First-principles data

## cubic RhAl [#221], interstitial chlorine (Clᵢ), Cl₂ partial pressure of 1 bar, provided no compound precipitates
r2SCAN+rVV10 on rescaled r2SCAN geometries results
remark: not checked against measurements; the small cell strains the interstitial, raising its energy
log₁₀ solubility of Cl (Cl/host atomic ratio) at 100 °C: -101.4
log₁₀ solubility of Cl (Cl/host atomic ratio) at 400 °C: -58.1
log₁₀ solubility of Cl (Cl/host atomic ratio) at 800 °C: -37.9

## 4H-SiC [#186], arsenic atom occupying a silicon lattice site neighboring interstitial oxygen (As_Si–Oᵢ), 4H polytype, charge 0, spin 1/2, on the quasi-cubic site of Si, about C1 symmetry, nucleus: As with 4 C at 1.89 to 1.92 Å, part of the defect, 3.66 Å from the atom with the most spin
DD-PBE0 on HSE06 geometries results
remark: this charge is never the stable one; probably depends on the cell's size; rough, as it's sensitive to the k-mesh; the isotropic part lacks core polarization
isotropic hyperfine coupling to arsenic-75: 118 MHz
axial component T of the As-75 hyperfine tensor (A∥ = a_iso + 2T): 1.59 MHz

## a-In–Ga–Zn–O with cation ratio In:Ga:Zn = 10:1:1, O atom (neighbours In at 2.11 Å (which has 6 O), In at 2.13 Å (4 O), In at 2.18 Å (6 O), In at 2.26 Å (5 O); 2.7 Å from the defect) at an O vacancy holding two H (charge 0; as two H on metals; the missing O was bonded to 4 In; nearest metals In at 2.1 Å, In at 2.2 Å, In at 2.3 Å, In at 2.3 Å and In at 3.4 Å)
HSE06 on r2SCAN geometries results
remark: such values missed their lab check; a learned potential made the glass
¹⁷O NMR quadrupolar coupling parameter C_Q: -2.05 MHz
EFG asymmetry parameter η: 0.19

## cubic CaF₂ [#225], interstitial ruthenium (Ruᵢ)
DD-RSH-CAM results
remark: a lower state may be missing; a further charge may be stable; the carriers may be the host's own; a charge may not be stable; this method missed its lab check
q_max (stable charge states): 4 e

## AlH2Cp adsorbed on Al/Sc-terminated Al3Sc(111)
RPBE//rev-vdW-DF2 results
remark: the same calculation in rev-vdW-DF2 missed its lab check on binding energies; some starts fell apart, so it may be short-lived
adsorption free energy in the harmonic approximation at 200 °C and 10 Pa: 0.60 eV
adsorption free energy in the harmonic approximation at 300 °C and 10 Pa: 0.87 eV
adsorption free energy in the harmonic approximation at 400 °C and 10 Pa: 1.14 eV

## (2×1)-reconstructed Si₀.₅Ge₀.₅(100) with each dimer atom capped by one Cl, reaction B2H6 → B2H5* + H*, A = 1.22 nm², P = 10 Pa
transition-state theory on rev-vdW-DF2//r2SCAN+rVV10 results
remark: this method missed its lab check on sticking probabilities; a lower path may exist; one random arrangement of the alloy; with estimated vibrations
log10 of the rate constant from the adsorbed state in s⁻¹ at 250 °C: -6.0

## amorphous SiOₓ with x = 1.75 (modelled as Si40O70), reaction Si-O + NH3 → Si-NH2 + H-O of one molecule with one Si-O bond, at one 1.63 Å bond picked for a low transition state, with the attacked Si bonded to 4 O, and the leaving O to 2 Si at an angle of 137° to the bond, in the product
r2SCAN+rVV10 results
remark: the glass is a bond-switching model
net Bader charge of the silicon atom under attack: 3.23 e
Bader charge of the leaving oxygen: -1.50 e
atoms-in-molecules (AIM) net charge of the molecule's nitrogen: -1.62 e
Bader charge on the transferred H atom: 0.66 e

## amorphous ternary oxide containing indium and gallium in a mole ratio of 1 to 1, O atom (bonded to 1 In and 2 Ga; to 3 Ga without the defect; 1.90 Å from the defect) at an O vacancy (charge +2; the missing O was bonded to 2 In and 1 Ga; nearest metals In at 2.1 Å, In at 2.4 Å, Ga at 2.6 Å, Ga at 3.6 Å and In at 3.7 Å)
HSE06 on r2SCAN geometries results
remark: such values missed their lab check; a learned potential made the glass; includes a lasting rearrangement of the glass
¹⁷O NMR quadrupolar coupling parameter C_Q: 6.19 MHz

## an isolated pair of neutral In and Re atoms, lowest electronic state found, classical scattering by the repulsive part of the potential, by centre-of-mass energy
scalar-relativistic CCSD(T) results
remark: not checked against measurements
diffusion cross section at 100 eV: 5.59 Å²

## pristine Mo(110), C atom (in C5H5Co; bonded to H, 2 C and Co; one of 5 alike) of the adsorbed product of the step Co(C5H5)(CO)* → Co(C5H5)* + CO* (earlier: CoCp(CO)2 dissociates at its bond to CO), 0.89 nm⁻² coverage
PBEsol ΔSCF on r2SCAN+rVV10 geometries results
remark: not checked against measurements; the product may have lower forms
core-level C 1s binding-energy shift (relative to C bonded to H, 2 C and Co in gaseous CoCp(CO)2, after adding the adsorbate-free surface's work function): -1.84 eV

## amorphous HfO2, reaction Hf-O + H2 → Hf-H + H-O of one molecule with one Hf-O bond, at one 1.92 Å bond picked for a low transition state, with the attacked Hf bonded to 7 O, and the leaving O to 2 Hf at an angle of 113° to the bond
rev-vdW-DF2 on r2SCAN+rVV10 geometries results
remark: barely checked against measurements; a learned potential made the glass; other bonds change too; probably about 0.2 eV too low, to judge by coupled cluster on molecules; the search is unsure in glasses with a metal; the attacked bond doesn't fully break; a higher saddle may lie on the way
relative TS energy ΔE_TS (w.r.t. the gas-phase reactant and guest-free glass): 0.70 eV
activation energy relative to the molecule's lowest-energy state next to the bond: 0.67 eV

## gas-phase ion-pair formation e⁻ + Ta(OMe)2 → Ta(OMe)⁺ + OCH3⁻ + e⁻
r2SCAN-D4//ωB97X-D3(BJ) results
remark: not checked against measurements; a ground state's spin is unsure
thermodynamic threshold energy at 0 K: 10.37 eV